{"formula": "O2 molecule at an interstitial site in amorphous InGaZnO with an In:Ga:Zn ratio of 3:1:2", "case": "at a site beside a void where it rests at charge 0 as a triplet O2 molecule, with O bonded to In at 2.64 Å, and O bonded to In at 2.53 Å, In at 2.59 Å, Fermi level at the conduction band minimum, against O2 gas", "xc": "HSE06 (relaxed in HSE06)", "remark": "a learned potential made the glass; not checked against measurements, and a related check on crystals missed; without dispersion; one site in one model", "formation energy in charge state 0 [eV]": 2.08, "formation energy in charge state -1 [eV]": 0.98, "formation energy in charge state -2 [eV]": 0.00}
{"formula": "amorphous ternary oxide containing indium and gallium in a mole ratio of 1 to 5", "case": "In atom (neighbours O at 2.09, 2.13, 2.16 and 2.20 Å; nearest metal Ga at 3.25 Å; 1.96 Å from the defect) with the most spin in its sphere at an O vacancy (charge +1; the missing O was bonded to 1 In and 2 Ga; nearest metals Ga at 1.8 Å, In at 2.0 Å, Ga at 2.5 Å, Ga at 3.4 Å and Ga at 3.5 Å)", "xc": "LAK on r²SCAN geometries", "remark": "not checked against measurements; a learned potential made the glass; the isotropic part lacks core polarization", "¹¹⁵In Fermi contact hyperfine coupling [MHz]": 3768, "¹¹⁵In HFCC (smallest-magnitude principal component) [MHz]": 3698, "middle eigenvalue of the In-115 hyperfine matrix (ordered by magnitude) [MHz]": 3701, "¹¹⁵In hyperfine interaction along the principal axis of strongest coupling [MHz]": 3906}
{"formula": "step in which adsorbed MoO(OH)Br2 and adsorbed H react to give adsorbed MoOBr2 and adsorbed H2O on Mo(110)", "xc": "r²SCAN+rVV10//rev-vdW-DF2", "remark": "the same calculation in rev-vdW-DF2 missed its lab check; only an estimate, as no saddle converged; further bonds break past the saddle; the top lies below the separated reactants or products", "activation barrier from reactants adsorbed at infinite separation [eV]": 1.45}
{"formula": "substitutional Cu at a top-layer Si site of the Si-terminated tetragonal MoSi2(112) surface", "xc": "RPBE on rescaled rev-vdW-DF2 geometries", "remark": "the same calculation in rev-vdW-DF2 missed its lab check on pure metals; metastable, as the impurity lies lower away from the site", "E_sub (Cu replacing Si, solid Cu and Si as references) [eV]": 0.61, "E_seg (vs. equivalent site 4.4 Å deep, negative when this site is preferred) [eV]": -1.10}
{"formula": "oxygen vacancy (V_O) in the vicinity of the HfO2/Si(001) interface", "case": "5.2 Å into the amorphous HfO2 from interface 2, the lower (001) face of Si against HfO2, at a site bonded to 3 Hf, Fermi level at the VBM of Si, against O2 molecules", "xc": "HISS", "remark": "one site in one model; not checked against measurements", "defect formation energy in charge state +1 [eV]": 5.75, "defect formation energy in charge state 0 [eV]": 7.09}
{"formula": "rock-salt TaC", "sg": "Fm-3m", "case": "Si on C's site", "xc": "DFT-PBEsol", "remark": "not checked against measurements", "triply degenerate eigenvalue of the elastic dipole tensor (> 0 for dilatation of the crystal) [eV]": 22.8}
{"formula": "one adsorbed Mo atom on a (111)-oriented Cu substrate compressed by 3% along both in-plane directions", "xc": "RPBE", "remark": "not checked against measurements", "hopping diffusion barrier E_hop along the lowest-barrier direction [eV]": 0.010}
{"formula": "4H-silicon carbide", "case": "Mg_Si defect, quasi-cubic Si site, spin moment 2 μB in charge state 0 and 1 μB in charge state -1", "xc": "HISS", "remark": "such values missed their lab check", "photon energy of vertical emission on electron capture at charge 0, if radiative [eV]": 2.32, "vertical excitation energy from the defect level to the CBM, initial charge state -1 [eV]": 3.18, "vertical transition energy for radiative hole capture, initial charge state -1 [eV]": 0.50, "vertical photoionization energy for hole emission from charge state 0 [eV]": 1.36}
{"formula": "Sc-substituted wurtzite GaN (4.17% cation-site substitution)", "case": "zero stress, one Ga46Sc2N48 special quasirandom structure (SQS), single-domain", "xc": "r²SCAN+rVV10", "remark": "this method missed its lab check", "piezoelectric strain coefficient d33 [pm/V]": 3.2, "piezoelectric strain coefficient d31 [pm/V]": -1.6, "piezoelectric strain coefficient d15 [pm/V]": -3.3, "effective piezoelectric coefficient d33,f of a clamped film along c [pm/V]": 2.30}
{"formula": "Li2MgPb", "sg": "Fm-3m, no. 225", "xc": "r²SCAN + Boltzmann transport with electron-phonon scattering", "remark": "this method missed its lab check on Hall coefficients for a constant mean free path; the functionals disagree on the Hall coefficient's sign", "295 K ordinary Hall coeff. (low field, − for electrons, + for holes) [×10⁻¹⁰ m³/C]": 0.956, "phonon-limited μ_H(295 K) [cm² V⁻¹ s⁻¹]": 5.1}
{"formula": "a-Ta3N5", "case": "reaction Ta-N + H2O → Ta-OH + H-N of one molecule with one Ta-N bond, for cleavage of one 2.06 Å bond selected for a low transition-state energy, where the attacked Ta has 6 N neighbors and the departing N has 3 Ta neighbors, with angles of 103° and 119° to the bond at that N", "xc": "r²SCAN+rVV10", "remark": "barely checked against measurements; a learned potential made the glass; other bonds change too; probably about 0.2 eV too low, to judge by coupled cluster on molecules; the search is unsure in glasses with a metal; includes the molecule's move from another atom, where it may react more easily; the attacked bond doesn't fully break", "activation energy E_a from the lowest-energy pre-reaction state at the bond [eV]": 0.35}
{"formula": "gas-phase reaction e + HfOI → HfI + O⁺ + 2e", "xc": "B2GP-PLYP-D3(BJ)//ωB97X-D3(BJ)", "remark": "not checked against measurements; spin-contaminated", "minimum energy thermochemically required for the reaction at 0 K [eV]": 21.48}
{"formula": "Y-substituted wurtzite Al0.67Sc0.33N (16.7% cation-site substitution)", "case": "(0001) film, biaxial strain ε = +2%, one quasi-random cation arrangement in an Al24Sc16Y8N48 cell", "xc": "DFT-PBEsol", "remark": "not checked against measurements", "ε_⊥(0) relative to c at fixed strain": 11.64, "c-axis static dielectric constant, strain-clamped": 21.27}
{"formula": "shorted PbTiO3 FeCAP (P4mm phase, (001) orientation) with RuO2-terminated SrRuO3(001) on both sides", "case": "17 cation planes thick, ending in PbO, cubic perovskite SrRuO3 strained to fit the film, abrupt single-domain model, with Sr in place of all the outermost cations at its top interface, at the top electrode", "xc": "PBEsol with a finer k-mesh on r²SCAN+rVV10 geometries", "remark": "the same calculation in r2SCAN+rVV10 missed its lab check; carriers spilled into the film in r2SCAN+rVV10, so barriers and fields reflect a pinned band edge, not the interface; sensitive to spin; a band edge is near the Fermi level in r2SCAN+rVV10, so carriers may spill into the film; includes any change in the interface's bonding", "change in the interfacial barrier E_C − E_F on ferroelectric switching (P away from minus toward the electrode) [eV]": 1.52}
{"formula": "amorphous Ga2O3", "case": "O atom (bonded to 3 Ga at 1.87 to 1.94 Å), defect-free, quenched sample 2", "xc": "DFT-r2SCAN", "remark": "such values missed their lab check; a learned potential made the glass", "NQCC C_Q for ¹⁷O [MHz]": 5.96, "EFG asymmetry parameter η": 0.20}
{"formula": "Ru(10-15) with adsorbed CH3C(C)O", "xc": "RPBE//rev-vdW-DF2", "remark": "the same calculation in rev-vdW-DF2 missed its lab check", "ΔE_f (vs. CH4(g), H2O(g), H2(g)) [eV]": 3.15}